Simulation summary

- diffusion of the Al vacancy along the Σ7 (321)[-111] symmetric tilt grain boundary in CsCl-type NiAl: PBEsol (remark: not checked against measurements) segregation energy from the same defect in bulk NiAl (negative if bound) -0.48 eV